First-principles data

r2SCAN + a Boltzmann size-effect model gives rhodium silicide (Rh2Si) (space group Pnma) ((100) surface orientation, in-plane transport direction orthogonal to [010], no grain boundaries, purely diffuse surface scattering) (remark: not checked against measurements; its bulk resistivity comes from a calculation that missed its lab check) a thin-film resistivity at 295 K (5 nm thick) of 51.9 μΩ cm, a thin-film resistivity at 295 K (10 nm thick) of 46.8 μΩ cm and a thin-film resistivity at 295 K (20 nm thick) of 44.4 μΩ cm.
PBEsol + a Boltzmann size-effect model gives eta2-AlCu (space group C2/m) (single-crystalline, specularity parameter p = 0, average over crystal orientations) (remark: not checked against measurements; its bulk resistivity comes from a calculation that missed its lab check) a thin-film resistivity at 295 K (5 nm thick) of 15.7 μΩ cm, a thin-film resistivity at 295 K (10 nm thick) of 10.7 μΩ cm, a thin-film resistivity at 295 K (20 nm thick) of 7.81 μΩ cm and a thin-film resistivity at 295 K (50 nm thick) of 5.94 μΩ cm.
r2SCAN + a Boltzmann size-effect model gives ZrAu3 intermetallic (space group Pmmn) (top-surface normal (100), J ∥ [001], single crystal, p = 0, b > a setting) (remark: not checked against measurements; its bulk resistivity comes from a calculation that missed its lab check) a thin-film resistivity at 295 K (5 nm thick) of 58.5 μΩ cm, a thin-film resistivity at 295 K (10 nm thick) of 50.4 μΩ cm and a thin-film resistivity at 295 K (20 nm thick) of 46.3 μΩ cm.
r2SCAN + a Boltzmann size-effect model gives LiPd2Sn intermetallic (space group Fm-3m) ((110) single crystal, transport along [1-10], fully diffuse surface scattering (p = 0)) (remark: not checked against measurements; its bulk resistivity comes from a calculation that missed its lab check; the phonons aren't converged; the lattice has imaginary phonons at 295 K in one or more functionals) a thin-film resistivity at 295 K (5 nm thick) of 15.2 μΩ cm, a thin-film resistivity at 295 K (10 nm thick) of 12.1 μΩ cm and a thin-film resistivity at 295 K (20 nm thick) of 10.5 μΩ cm.
PBEsol + a Boltzmann size-effect model predicts that PdAl2 intermetallic (space group Fm-3m) (single-crystalline, specularity parameter p = 0, average over crystal orientations) (remark: not checked against measurements; its bulk resistivity comes from a calculation that missed its lab check) has a thin-film resistivity at 295 K (5 nm thick) of 13.3 μΩ cm, a thin-film resistivity at 295 K (10 nm thick) of 9.75 μΩ cm, a thin-film resistivity at 295 K (20 nm thick) of 7.83 μΩ cm and a thin-film resistivity at 295 K (50 nm thick) of 6.68 μΩ cm.
r2SCAN+SOC + a Boltzmann size-effect model gives WRh3 intermetallic (space group P63/mmc) (single-crystalline, specularity parameter p = 0, average over crystal orientations) (remark: not checked against measurements; its bulk resistivity comes from a calculation that missed its lab check) a thin-film resistivity at 295 K (5 nm thick) of 35.0 μΩ cm, a thin-film resistivity at 295 K (10 nm thick) of 29.0 μΩ cm, a thin-film resistivity at 295 K (20 nm thick) of 25.8 μΩ cm and a thin-film resistivity at 295 K (50 nm thick) of 23.9 μΩ cm.
PBEsol + a Boltzmann size-effect model predicts that CaCu5-type Cu5Sr (single-crystalline, specularity parameter p = 0, average over crystal orientations) (remark: not checked against measurements; its bulk resistivity comes from a calculation that missed its lab check) has a thin-film resistivity at 295 K (5 nm thick) of 22.7 μΩ cm, a thin-film resistivity at 295 K (10 nm thick) of 17.1 μΩ cm, a thin-film resistivity at 295 K (20 nm thick) of 14.1 μΩ cm and a thin-film resistivity at 295 K (50 nm thick) of 12.3 μΩ cm.
r2SCAN+SOC + a Boltzmann size-effect model gives Heusler InAg2Li (space group Fm-3m) (single-crystalline, specularity parameter p = 0, average over crystal orientations) (remark: not checked against measurements; its bulk resistivity comes from a calculation that missed its lab check) a thin-film resistivity at 295 K (5 nm thick) of 16.3 μΩ cm, a thin-film resistivity at 295 K (10 nm thick) of 12.1 μΩ cm, a thin-film resistivity at 295 K (20 nm thick) of 9.74 μΩ cm and a thin-film resistivity at 295 K (50 nm thick) of 8.33 μΩ cm.
r2SCAN + a Boltzmann size-effect model gives β-ZrSi (space group Cmcm) ((001) top surface, current along [100], single crystal with fully diffuse surfaces) (remark: not checked against measurements; its bulk resistivity comes from a calculation that missed its lab check) a thin-film resistivity at 295 K (5 nm thick) of 49.8 μΩ cm, a thin-film resistivity at 295 K (10 nm thick) of 32.8 μΩ cm and a thin-film resistivity at 295 K (20 nm thick) of 23.6 μΩ cm.
r2SCAN + a Boltzmann size-effect model gives LaPt intermetallic (space group Cmcm) ((100) surface orientation, in-plane transport direction orthogonal to [001], no grain boundaries, purely diffuse surface scattering) (remark: not checked against measurements; its bulk resistivity comes from a calculation that missed its lab check) a thin-film resistivity at 295 K (5 nm thick) of 36.1 μΩ cm, a thin-film resistivity at 295 K (10 nm thick) of 30.6 μΩ cm and a thin-film resistivity at 295 K (20 nm thick) of 27.7 μΩ cm.
r2SCAN + a Boltzmann size-effect model predicts that LiRhAl2 intermetallic (space group Fm-3m) ((111) single crystal, transport along [10-1], fully diffuse surface scattering (p = 0)) (remark: not checked against measurements; its bulk resistivity comes from a calculation that missed its lab check) has a thin-film resistivity at 295 K (5 nm thick) of 17.0 μΩ cm, a thin-film resistivity at 295 K (10 nm thick) of 12.7 μΩ cm and a thin-film resistivity at 295 K (20 nm thick) of 10.5 μΩ cm.
r2SCAN + a Boltzmann size-effect model gives hafnium cobalt silicide (HfCo2Si2) (space group I4/mmm) ((101) single crystal, transport along [010], fully diffuse surface scattering (p = 0)) (remark: not checked against measurements; its bulk resistivity comes from a calculation that missed its lab check) a thin-film resistivity at 295 K (5 nm thick) of 34.5 μΩ cm, a thin-film resistivity at 295 K (10 nm thick) of 26.3 μΩ cm and a thin-film resistivity at 295 K (20 nm thick) of 21.8 μΩ cm.
r2SCAN + a Boltzmann size-effect model gives NbPd2 intermetallic (space group Immm) ((011) single crystal, transport along [100], fully diffuse surface scattering (p = 0)) (remark: not checked against measurements; its bulk resistivity comes from a calculation that missed its lab check) a thin-film resistivity at 295 K (5 nm thick) of 15.4 μΩ cm, a thin-film resistivity at 295 K (10 nm thick) of 12.4 μΩ cm and a thin-film resistivity at 295 K (20 nm thick) of 10.9 μΩ cm.
PBEsol + a Boltzmann size-effect model predicts that NbAu2 intermetallic (space group P6/mmm) (single-crystalline, specularity parameter p = 0, average over crystal orientations) (remark: not checked against measurements; its bulk resistivity comes from a calculation that missed its lab check; the phonons aren't converged; the lattice has imaginary phonons at 295 K in one or more functionals) has a thin-film resistivity at 295 K (5 nm thick) of 41.0 μΩ cm, a thin-film resistivity at 295 K (10 nm thick) of 30.5 μΩ cm, a thin-film resistivity at 295 K (20 nm thick) of 24.8 μΩ cm and a thin-film resistivity at 295 K (50 nm thick) of 21.3 μΩ cm.
r2SCAN + a Boltzmann size-effect model predicts that LiAg2Ge (space group Fm-3m) ((111) top surface, current along [10-1], single crystal with fully diffuse surfaces) (remark: not checked against measurements; its bulk resistivity comes from a calculation that missed its lab check; the phonons aren't converged) has a thin-film resistivity at 295 K (5 nm thick) of 25.1 μΩ cm, a thin-film resistivity at 295 K (10 nm thick) of 19.0 μΩ cm and a thin-film resistivity at 295 K (20 nm thick) of 16.0 μΩ cm.
PBEsol + a Boltzmann size-effect model gives calcium nickel phosphide (CaNi2P2) (space group I4/mmm) (single-crystalline, specularity parameter p = 0, average over crystal orientations) (remark: not checked against measurements; its bulk resistivity comes from a calculation that missed its lab check) a thin-film resistivity at 295 K (5 nm thick) of 25.9 μΩ cm, a thin-film resistivity at 295 K (10 nm thick) of 19.9 μΩ cm, a thin-film resistivity at 295 K (20 nm thick) of 16.6 μΩ cm and a thin-film resistivity at 295 K (50 nm thick) of 14.6 μΩ cm.
r2SCAN + a Boltzmann size-effect model predicts that B19 IrW (space group Pmma) ((100) surface orientation, in-plane transport direction orthogonal to [010], no grain boundaries, purely diffuse surface scattering) (remark: not checked against measurements; its bulk resistivity comes from a calculation that missed its lab check) has a thin-film resistivity at 295 K (5 nm thick) of 20.4 μΩ cm, a thin-film resistivity at 295 K (10 nm thick) of 16.0 μΩ cm and a thin-film resistivity at 295 K (20 nm thick) of 13.7 μΩ cm.
PBEsol + a Boltzmann size-effect model gives ReBe2 intermetallic (space group P63/mmc) (single-crystalline, specularity parameter p = 0, average over crystal orientations) (remark: not checked against measurements; its bulk resistivity comes from a calculation that missed its lab check) a thin-film resistivity at 295 K (5 nm thick) of 24.7 μΩ cm, a thin-film resistivity at 295 K (10 nm thick) of 19.8 μΩ cm, a thin-film resistivity at 295 K (20 nm thick) of 17.3 μΩ cm and a thin-film resistivity at 295 K (50 nm thick) of 15.9 μΩ cm.
r2SCAN + a Boltzmann size-effect model predicts that TaPd2 intermetallic (space group Immm) ((110) single crystal, transport along [1-10], fully diffuse surface scattering (p = 0)) (remark: not checked against measurements; its bulk resistivity comes from a calculation that missed its lab check) has a thin-film resistivity at 295 K (5 nm thick) of 21.8 μΩ cm, a thin-film resistivity at 295 K (10 nm thick) of 17.2 μΩ cm and a thin-film resistivity at 295 K (20 nm thick) of 14.8 μΩ cm.
r2SCAN + a Boltzmann size-effect model gives CsCl-type ReTi ((110) surface orientation, in-plane transport direction orthogonal to [001], no grain boundaries, purely diffuse surface scattering) (remark: not checked against measurements; its bulk resistivity comes from a calculation that missed its lab check) a thin-film resistivity at 295 K (5 nm thick) of 12.2 μΩ cm, a thin-film resistivity at 295 K (10 nm thick) of 9.56 μΩ cm and a thin-film resistivity at 295 K (20 nm thick) of 8.07 μΩ cm.
r2SCAN + a Boltzmann size-effect model predicts that tantalum nitride (Ta2N) (space group P-3m1) ((10-11) single crystal, transport along [-12-10], fully diffuse surface scattering (p = 0)) (remark: not checked against measurements; its bulk resistivity comes from a calculation that missed its lab check) has a thin-film resistivity at 295 K (5 nm thick) of 35.5 μΩ cm, a thin-film resistivity at 295 K (10 nm thick) of 28.6 μΩ cm and a thin-film resistivity at 295 K (20 nm thick) of 25.2 μΩ cm.
r2SCAN + a Boltzmann size-effect model gives fluorite-type CoSi2 (space group Fm-3m) ((110) surface orientation, in-plane transport direction orthogonal to [1-10], no grain boundaries, purely diffuse surface scattering) (remark: not checked against measurements; its bulk resistivity comes from a calculation that missed its lab check) a thin-film resistivity at 295 K (5 nm thick) of 16.1 μΩ cm, a thin-film resistivity at 295 K (10 nm thick) of 12.6 μΩ cm and a thin-film resistivity at 295 K (20 nm thick) of 10.7 μΩ cm.
PBEsol + a Boltzmann size-effect model gives hexagonal close-packed Ti (single-crystalline, specularity parameter p = 0, average over crystal orientations) (remark: the lattice has imaginary phonons at 295 K in one or more functionals) a thin-film resistivity at 295 K (5 nm thick) of 59.6 μΩ cm, a thin-film resistivity at 295 K (10 nm thick) of 53.7 μΩ cm, a thin-film resistivity at 295 K (20 nm thick) of 50.9 μΩ cm and a thin-film resistivity at 295 K (50 nm thick) of 49.3 μΩ cm.
r2SCAN + a Boltzmann size-effect model predicts that vanadium boride (V2B3) (space group Cmcm) (single-crystalline, specularity parameter p = 0, average over crystal orientations) (remark: not checked against measurements; its bulk resistivity comes from a calculation that missed its lab check) has a thin-film resistivity at 295 K (5 nm thick) of 23.8 μΩ cm, a thin-film resistivity at 295 K (10 nm thick) of 18.5 μΩ cm, a thin-film resistivity at 295 K (20 nm thick) of 15.8 μΩ cm and a thin-film resistivity at 295 K (50 nm thick) of 14.2 μΩ cm.